Simulation summary

Calculations on WCu$_2$Te$_4$ (space group P$\bar{4}$2m) (T = 300 K) with r2SCAN+rVV10 yield a lattice contribution to the thermal conductivity parallel to a of 4.3 W/(m·K), a lattice thermal conductivity along [010] of 4.3 W/(m·K) and a c-axis lattice thermal conductivity of 1.0 W/(m·K).